Simulation summary

According to LDA, ScInO₃ (No. 161) has a direction-averaged optical dielectric constant of 4.755, a long-wavelength refractive index n∞ averaged over polarisation directions of 2.181 and an extraordinary minus ordinary refractive index of -0.070.
According to PBEsol, spinel MgGa2O4 (Fd-3m) has a direction-averaged optical dielectric constant of 3.679, a long-wavelength refractive index n∞ averaged over polarisation directions of 1.918 and an extraordinary minus ordinary refractive index of 0.000. Experimentally, MgGa2O4 (Fd-3m) has a refractive index of 1.88 (spinel, single crystal, at 600 nm, ellipsometry).